DFT results

rhombohedral Ga1 In3 N3 Sb1 in R3m
functional: r2SCAN
density: 6.525 g/cm³
average nearest-neighbor distance ⟨d_NN⟩: 2.161 Å
a-axis length: 3.681 Å
lattice parameter c: 37.60 Å
mean bond length between the N site and its 4 nearest neighbours: 2.186 Å

monoclinic Ge1 K1 Mg3 P4 Rb1 in P2
functional: HSE06
remark: without LO-TO splitting
ω_max(Γ): 380 1/cm

rhombohedral Ga4 Hg1 P4 Te1 in R3m
functional: r2SCAN
remark: doubtful: the gap is so narrow that the bands may be crossed or inverted
calculated minimum vertical band gap: 0.024 eV

monoclinic Mg2 Se3 Sn2 Te1 in Cm, in the Mg2Pb2Se3Te lattice
functional: B1WC
calculated band gap: 1.11 eV

cubic N1 P1 Pt1 in P2_13
functional: optB86b-vdW
remark: doubtful: it includes the strain energy of another functional's geometry
E_f: -0.35 eV per atom

rhombohedral ordered BaS0.25Se0.75 in R-3m
functional: r²SCAN+D4
hole effective mass (harmonic mean over directions): 0.564 m_0

Ag5Mg in R32
functional: PBEsol
lowest optical-branch frequency at the BZ center (negative for an imaginary mode): 77.55 1/cm

GaAlN2 in P-4m2, -0.8% biaxial strain in the (001) plane
functional: PBEsol on HSE06 bands+SOC
remark: doubtful
isotropically averaged hole mobility (T = 300 K): 56.19 cm² V⁻¹ s⁻¹
μ_p (∥ strained plane, avg., 300 K): 65.24 cm² V⁻¹ s⁻¹
μ_p normal to the strained plane at 300 K: 38.08 cm² V⁻¹ s⁻¹
measured: Al0.5Ga0.5N (alloy, wurtzite, P63mc): hole mobility 2.7 cm²/(V s) (film, 2.2e+17 carriers per cm³, p-type, Mg-doped, on AlN/sapphire template)

cubic intermetallic CuPtAgAl in F-43m
functional: TM
density of electronic states g(E) within roughly 0.2 eV on either side of the Fermi level: 0.310 states/eV per atom
Fermi-surface average of v_F: 10.83 10⁵ m/s

rhombohedral Ca1 Se3 Te1 Zn3 in R3m
functional: r2SCAN
lowest optical-branch frequency at the BZ center (negative for an imaginary mode): 15.67 1/cm

CuAl7 in Pmmm
functional: r2SCAN
density: 3.423 g/cm³
average nearest-neighbor distance ⟨d_NN⟩: 2.725 Å
a-axis length: 2.818 Å
unit-cell parameter b: 3.884 Å
lattice parameter c: 11.19 Å
mean bond length between the Cu site and its 12 nearest neighbours: 2.746 Å

tetragonal intermetallic WAl3 in P4/mmm
functional: PBEsol
remark: doubtful
density of electronic states g(E) within roughly 0.2 eV on either side of the Fermi level: 0.509 states/eV per atom
Fermi-surface average of v_F: 5.723 10⁵ m/s

tetragonal LaAsO4 (lanthanum arsenate) in I4_1/amd, in the InAsO4 lattice
functional: DD-RSH-CAM
calculated minimum vertical band gap: 9.246 eV

Mo2IrNi in P4/mmm
functional: rMS-RPBEl
cell volume per atom: 13.8 Å³ per atom

tetragonal intermetallic LaSc2Zn in P4mm
functional: PBEsol
density of electronic states g(E) within roughly 0.2 eV on either side of the Fermi level: 1.395 states/eV per atom
Fermi-surface average of v_F: 2.050 10⁵ m/s
Voigt–Reuss–Hill shear modulus: 25.93 GPa
Hill Young's modulus E_H: 66.80 GPa
elastic constant C11: 84.15 GPa
elastic constant C12: 23.92 GPa

monoclinic Cu2ZnSiS4 (copper zinc silicon sulfide) in Pc, -1.5% equibiaxial strain in (001)
functional: HSE06
calculated band gap: 3.13 eV
measured: unstrained Cu2ZnSiS4 (β): optical gap 3.2 eV (powder, approximate, absorption edge of α/β mixture, diffuse reflectance)